Simulation summary

We ran r²SCAN+rVV10 on cubic ZrNH (F-43m) and found that its formation energy per atom is -1.34 eV atom⁻¹. We ran r2SCAN meta-GGA on monoclinic Mn₂CrLi₄P₃ (P2₁/m) and found that its formation energy per atom is -0.68 eV atom⁻¹. We ran r2SCAN meta-GGA on rhombohedral Bi₃Pb₃GdLi (R-3m) and found that its formation energy per atom is -0.26 eV atom⁻¹. When monoclinic BeRu₂Y₂B₃ (Pc) is calculated with r2SCAN meta-GGA, the formation energy per atom is -0.55 eV atom⁻¹. When tetragonal Hg₇F₁₃ (P4/mmm) is calculated with r2SCAN meta-GGA, the formation energy per atom is -1.47 eV atom⁻¹. When cubic MoBaF₆ (Fm-3m) is calculated with r²SCAN+U, the formation energy per atom is -3.30 eV atom⁻¹. When monoclinic IrOsTb₆ (P2₁/m) is calculated with DFT (PBEsol), the formation energy per atom is -0.37 eV atom⁻¹. When orthorhombic AlCoSi (Pnma) is calculated with r2SCAN meta-GGA, the formation energy per atom is -0.39 eV atom⁻¹. When monoclinic NiTi₂P₂ (P2₁/m) is calculated with r2SCAN meta-GGA, the formation energy per atom is -1.15 eV atom⁻¹. When CrMnGaC (R3m) is calculated with r2SCAN meta-GGA, the formation energy per atom is -0.10 eV atom⁻¹. We ran r²SCAN+D4 on Au4SeS (P-43m) and found that its formation energy per atom is -0.01 eV atom⁻¹. We ran rev-vdW-DF2 on orthorhombic AsCl₅ (Pmmn) and found that its formation energy per atom is -0.58 eV atom⁻¹.